Calculated properties

PET-MAD-S 1.6 (machine-learned potential) run on Li3Cd in Fm-3m, neutral Cd-on-Li antisite (next to 8 Li), 32-atom cell, Li-rich finished: defect formation energy = 0.45 eV
DFT (PBE) run on trigonal C2Ge3Si3 in P3m1, Ga substituting for Si (Ga_{Si}) (site 2 of 3), 1 of 12 replaced finished: average DOS within approximately ±0.4 eV of the Fermi level = 0.197 states/eV per atom
DFT (PBEsol) run on monoclinic TiHf3NbC5 (titanium hafnium niobium carbide) in Cm, neutral C monovacancy (V_{C}) (site 4 of 5), 30-atom supercell finished: average DOS within approximately ±0.4 eV of the Fermi level = 0.247 states/eV per atom
rev-vdW-DF2 run on trigonal Pd2Se2Te4Ti in P3m1 finished: average DOS within approximately ±0.4 eV of the Fermi level = 0.489 states/eV per atom
PW91 run on rhombohedral Y2O3 (yttrium oxide) in R-3c (remark: doubtful: it includes the strain energy of another functional's geometry) finished: enthalpy of formation = -3.62 eV per atom; vs measured: Y2O3 (C): formation enthalpy = -1905.3 kJ/mol (298 K)
EAM (force field) run on rhombohedral CoPd intermetallic in R-3m, (11-20) face, 6.7 Å thick layer finished: specific surface energy = 1.90 J/m^2
DFT (PBE) run on tetragonal BCa3N3 in P4/mmm, (110) face, 10.1 Å thick layer finished: electron affinity (EA) = 2.04 eV
r2SCAN+D3(BJ) run on ThCr2Si2-type BaP2Zn2 (remark: doubtful: the average over energy may be far from the value at the Fermi level itself, and can even change the other way) finished: average DOS within approximately ±0.4 eV of the Fermi level = 0.042 states/eV per atom
DFT (PBEsol) run on collapsed tetragonal As2CaFe2, (100) face, 3.9 Å thick layer (remark: doubtful) finished: average nearest-neighbour interatomic distance = 2.373 Å, film thickness (nucleus to nucleus) = 2.838 Å, minimum nearest-neighbour distance = 2.280 Å
DFT (PBE) run on NiAs-type CrTe in P63/mmc, (11-20) surface, 8.3 Å film finished: magnetic moment = 1.99 μB/atom
DFT (PBEsol) run on YbTe (ytterbium telluride), (001)-oriented slab, slab thickness of about 12 Å finished: cell length a = 4.355 Å, average nearest-neighbour interatomic distance = 3.044 Å, separation of the outermost nuclei along the surface normal = 9.519 Å
DFT (PBEsol) run on trigonal HfK2S6Sb2 in P-3, (10-10) face, 17.6 Å thick layer finished: electron affinity (EA) = 2.63 eV